Q: What does r2SCAN give for Co5Pt2 (C2/m)?
A: The Drude plasma frequency is 5.55 eV, the rms Fermi velocity ⟨v_F²⟩^(1/2) is 4.30 ×10⁵ m/s, the ρ$_0$ × λ is 8.94 ×10⁻¹⁶ Ω m², the smallest intraband plasma frequency is 5.29 eV, the maximum plasma frequency is 5.80 eV and the ρλ product along the best axis is 8.25 ×10⁻¹⁶ Ω m².

Task: estimate the r2SCAN result for PtRhFe$_2$ (No. 123).
Answer: absorptive part of the interband relative permittivity at 0.5 eV 18, absorptive part of the interband relative permittivity at 0.75 eV 33, absorptive part of the interband relative permittivity at 1 eV 41, absorptive part of the interband relative permittivity at 1.25 eV 43, absorptive part of the interband relative permittivity at 1.5 eV 50 and absorptive part of the interband relative permittivity at 2 eV 43

Task: estimate the r2SCAN result for Y2Mg6Zr (P6/mmm) (remark: metallic, and in good metals electrons carry most of the heat).
Answer: Pugh's ductility index (B/G) 1.56, speed of longitudinal sound waves 5.23 km/s, transverse wave speed c$_T$ 3.07 km/s, Debye sound velocity v$_D$ 3.41 km/s, Debye temperature 348 K and minimum lattice thermal conductivity 0.74 W/(m K)

Q: What does r2SCAN give for Cu$_2$MnSrBaAs$_2$O$_2$ (No. 107)?
A: The V/N is 17.2 Å^3/atom.